DFT results

With r²SCAN, we obtain for the (100) surface of BaPtSi (P213) (ending in Si over Ba) a surface energy per unit area of 1.08 J m⁻².

Calculations on the (100) facet of orthorhombic lithium terbium oxide LiTbO2 (Pnma) (top layer O, then Li) with r²SCAN yield a surface energy per unit area of 1.43 J m⁻².

With r²SCAN, we obtain for the (001) facet of tetragonal intermetallic HoAu2 (I4/mmm) (top layer Au, then Ho) a surface energy per unit area of 1.38 J m⁻².

Calculations on the (100) surface of ZrVP (Pnma) (ending in P over V) with r²SCAN yield a surface energy per unit area of 2.45 J m⁻².

With r²SCAN, we obtain for the (001) facet of tetragonal intermetallic CoPt4 (I4/mmm) (top layer Pt, then Pt and Co) a surface energy per unit area of 2.01 J m⁻².

Calculations on the (100) facet of Ruddlesden–Popper Sr2FeO3F (top layer Sr2FeO3F, then Sr2FeO3F) with r2SCAN+U yield a surface energy per unit area of 0.92 J m⁻².

Calculations on the (011) facet of triclinic C16H12NiO12 (P-1) (top layer O, then H and CH) with r2SCAN+rVV10 yield a surface energy per unit area of 0.29 J m⁻².

With r²SCAN, we obtain for the (100) facet of monoclinic Cd2Si2AsP3 (C2) (top layer a half layer of P, then CdSi) a surface energy per unit area of 1.07 J m⁻².

Calculations on the (01-4) facet of triclinic NbSbF10 (P-1) (top layer 4 F (out of 7 F), then 3 F (out of 7 F) and Nb2Sb2F6) with r2SCAN+rVV10 yield a surface energy per unit area of 0.15 J m⁻².

With r²SCAN, we obtain for the (110) facet of cubic intermetallic VPd3 (Pm-3m) (top layer a half layer of VPd, then 2 Pd) a surface energy per unit area of 1.93 J m⁻².

Calculations on the (10-11) surface of Ag3O (P-31m) (ending in Ag over O) with r²SCAN yield a surface energy per unit area of 1.15 J m⁻².

With r²SCAN, we obtain for the (100) facet of monoclinic intermetallic SrZn2Sn2 (P21/m) (top layer Sn, then SrZnSn) a surface energy per unit area of 0.66 J m⁻².

Calculations on the (010) facet of monoclinic Cu2GeSe3 (Cc) (top layer CuGeSe2, then Cu2Se2) with r²SCAN yield a surface energy per unit area of 0.41 J m⁻².

Calculations on the (101) surface of Ga2GeO5 (Pnnm) (ending in O over O and GaGe) with r²SCAN yield a surface energy per unit area of 0.99 J m⁻².

Calculations on the (001) facet of monoclinic AgAsSe (P21) (top layer Ag, then Se) with r²SCAN yield a surface energy per unit area of 0.25 J m⁻².

Calculations on the (010) facet of monoclinic palladium gold fluoride PdAuF4 (C2/c) (top layer a half layer of Au, then 2 F) with r²SCAN yield a surface energy per unit area of 0.35 J m⁻².

Calculations on the (11-20) facet of hexagonal cesium nickel bromide CsNiBr3 (P63/mmc) (top layer a half layer of CsNiBr, then Br) with r2SCAN+U+rVV10 yield a surface energy per unit area of 0.43 J m⁻².

Calculations on the (041) facet of orthorhombic neptunium iodide NpI3 (Cmcm) (top layer I, then I, I, Np and I) with r2SCAN+rVV10 yield a surface energy per unit area of 0.17 J m⁻².

With r²SCAN, we obtain for the (10-14) facet of rhombohedral sodium thulium sulfide NaTmS2 (R-3m) (top layer S, then NaTm) a surface energy per unit area of 0.53 J m⁻².

Calculations on the (0001) facet of trigonal intermetallic Fe2Al (P-3m1) (top layer a half layer of Al, then Fe) with r²SCAN yield a surface energy per unit area of 2.45 J m⁻².

Calculations on the (10-10) facet of hexagonal yttrium zirconium nickel arsenide Y5Zr3Ni16As12 (P-62m) (top layer Ni, then As) with r²SCAN yield a surface energy per unit area of 1.50 J m⁻².

With r²SCAN, we obtain for the (100) surface of theta-CuAl2 (I4/mcm) (ending in half a plane of Cu over Al) a surface energy per unit area of 1.50 J m⁻².

With r²SCAN, we obtain for the (20-3) facet of monoclinic RbNaLi6Si2O8 (C2/m) (top layer Li (out of Li2Si), then Rb0.5O2 (out of RbNaLi2O6), O, LiSi (out of Li2Si), Li (out of Li2Si), Rb0.5NaLi2O4 (out of RbNaLi2O6), O, LiSi (out of Li2Si) and Li2Si) a surface energy per unit area of 0.80 J m⁻².

Calculations on the (010) surface of C18H20CuN4O6 (P-1) (ending in H over O (out of COH), N, H, C, CH (out of COH), CH, C and C) with r2SCAN+rVV10 yield a surface energy per unit area of 0.23 J m⁻².